Simulation summary

A surface O atom (bonded to H and 2 Hf; donating an H bond to O; 0.3 Å below the adsorbate-free surface's top heavy atom) beside the adsorbed product of the step O-H* + (O)2HfCl2* → (O)3HfCl* + HCl (earlier: HfCl4 binds at O-H and loses Cl as HCl, then the grafted group loses Cl as HCl to another O-H) on OH-terminated m-HfO2(001) (7.6 bridging OH nm⁻²) (coverage = 0.95/nm2) was studied in r²SCAN+rVV10 (remark: the product may have lower forms), where its bond length O-H equals 1.00 Å, its shortest bond length O-Hf equals 2.10 Å, its longest bond length O-Hf equals 2.15 Å and its hydrogen-bond length from H to its acceptor (donated to O) equals 1.61 Å. An O atom (in a molecule with no bond to the surface; bonded to H and C; donating an H bond to O) of intact adsorbed EtCOOH on (101) surface of α-cristobalite SiO2 bearing 2.4 trimethylsiloxy and 2.4 OH groups per square nanometer (coverage = 0.61/nm2) was studied in r²SCAN+rVV10 (remark: one of several forms of this termination; at best metastable, as a reacted form is lower), where its bond length O-H equals 0.99 Å, its bond length O-C equals 1.33 Å, its hydrogen-bond length from H to its acceptor (donated to O) equals 1.70 Å and its height above the adsorbate-free surface's top heavy atom equals -0.9 Å.